Computed values

[ωB97M-V//ωB97X-D3(BJ)] gas-phase dissociation SnMe3(OH)⁻ → SnMe2(OH) + CH3⁻ (remark: not checked against measurements; the ion is at best metastable): dissociation energy at 0 K = 2.47 eV
[ωB97M-V//ωB97X-D3(BJ)] gas-phase dissociation AlBr3(SMe2)⁻ (in loosely held pieces) → AlBr2(SMe2)⁻ + Br (remark: not checked against measurements): dissociation energy at 0 K = 3.72 eV
[ωB97M-V//ωB97X-D3(BJ)] gas-phase dissociation Mn(allyl)⁻ → Mn + allyl⁻ (remark: not checked against measurements): dissociation energy at 0 K = 1.22 eV
[ωB97M-V//ωB97X-D3(BJ)] removal of one neutral chlorine atom from gaseous AsOCl₃⁻ to leave AsOCl₂⁻ (remark: not checked against measurements): dissociation energy at 0 K = 1.40 eV
[ωB97M-V//ωB97X-D3(BJ)] fragmentation of gaseous ZnFBr⁺ to ZnBr⁺ and a neutral F atom (remark: not checked against measurements): dissociation energy at 0 K = 2.67 eV
[ωB97M-V//ωB97X-D3(BJ)] gas-phase dissociation i-C3F7CN⁺ (much stretched) → CF3CFCN⁺ + CF3, parent molecule: heptafluoroisobutyronitrile (remark: not checked against measurements; DFT may falsely share the charge between the ion's pieces): dissociation energy at 0 K = 1.33 eV
[ωB97M-V//ωB97X-D3(BJ)] the gas-phase dissociation SiF2ClI⁺ → SiF2Cl⁺ + I (remark: not checked against measurements): dissociation energy at 0 K = 1.69 eV
[ωB97M-V//ωB97X-D3(BJ)] loss of CO⁺ from gaseous Ir(C₂H₄)(CO)⁺ to leave neutral Ir(C₂H₄) (remark: not checked against measurements): dissociation energy at 0 K = 8.71 eV
[ωB97M-V//ωB97X-D3(BJ)] gas-phase dissociation SiMe3(O2CH)⁻ → SiMe3 + O2CH⁻ (remark: not checked against measurements; the ion is at best metastable): dissociation energy at 0 K = 1.10 eV
[ωB97M-V//ωB97X-D3(BJ)] loss of Cl⁺ from gas-phase HfHCl₃⁺ leaving neutral HfHCl₂ (remark: not checked against measurements): dissociation energy at 0 K = 7.67 eV
[ωB97M-V//ωB97X-D3(BJ)] gas-phase dissociation HfCpF3⁺ → HfF3 + Cp⁺ (remark: not checked against measurements): dissociation energy at 0 K = 3.42 eV
[ωB97M-V//ωB97X-D3(BJ)] the gas-phase dissociation SiHClI2⁺ (rearranged) → SiClI2⁺ + H (remark: not checked against measurements): dissociation energy at 0 K = 1.64 eV
[ωB97M-V//ωB97X-D3(BJ)] removal of a neutral CO fragment from Co(SiH₃)(CO)⁺ in vacuum to leave Co(SiH₃)⁺ (remark: not checked against measurements; spin-contaminated): dissociation energy at 0 K = 1.32 eV
[ωB97M-V//ωB97X-D3(BJ)] the gas-phase dissociation GeH2(NMe2)2⁺ → GeH2(NMe2) + NMe2⁺ (remark: not checked against measurements; a ground state's spin is unsure; the ion is taken intact, though it has a lower isomer): dissociation energy at 0 K = 4.36 eV
[ωB97M-V//ωB97X-D3(BJ)] loss of Br⁺ from gas-phase SiClBr⁺ leaving neutral SiCl (remark: not checked against measurements): dissociation energy at 0 K = 6.02 eV
[ωB97M-V//ωB97X-D3(BJ)] gas-phase dissociation TaMe4⁻ → TaMe3⁻ + CH3 (remark: not checked against measurements; a ground state's spin is unsure): dissociation energy at 0 K = 3.03 eV
[ωB97M-V//ωB97X-D3(BJ)] the gas-phase dissociation SiH3Br⁺ → SiH2Br + H⁺ (remark: not checked against measurements): dissociation energy at 0 K = 6.86 eV
[ωB97M-V//ωB97X-D3(BJ)] removal of one neutral oxygen atom from gaseous RhO(OH)⁻ to leave Rh(OH)⁻ (remark: not checked against measurements; a ground state's spin is unsure; spin-contaminated): dissociation energy at 0 K = 5.27 eV
[ωB97M-V//ωB97X-D3(BJ)] gas-phase dissociation SnH2(thf)⁺ (in loosely held pieces) → SnH(thf)⁺ + H, thf: tetrahydrofuran (remark: not checked against measurements): dissociation energy at 0 K = 1.80 eV
[ωB97M-V//ωB97X-D3(BJ)] the gas-phase dissociation Ga(EtCp)Me2⁺ (rearranged) → Ga(EtCp)Me + CH3⁺ (remark: not checked against measurements): dissociation energy at 0 K = 5.53 eV
[ωB97M-V//ωB97X-D3(BJ)] gas-phase dissociation GeMeF⁺ → GeF + CH3⁺ (remark: not checked against measurements): dissociation energy at 0 K = 3.50 eV
[ωB97M-V//ωB97X-D3(BJ)] gas-phase dissociation AlBr3(thf)⁺ → AlBr3⁺ + THF, thf: tetrahydrofuran (remark: not checked against measurements): dissociation energy at 0 K = 2.83 eV
[ωB97M-V//ωB97X-D3(BJ)] the gas-phase dissociation SiH2(iBu)⁺ → SiH(iBu)⁺ + H (remark: not checked against measurements): dissociation energy at 0 K = 3.91 eV
[ωB97M-V//ωB97X-D3(BJ)] H⁻ formation from gas-phase GaH₂(NH₂)⁻ by neutral loss of GaH(NH₂) (remark: not checked against measurements; the ion is at best metastable): dissociation energy at 0 K = 2.52 eV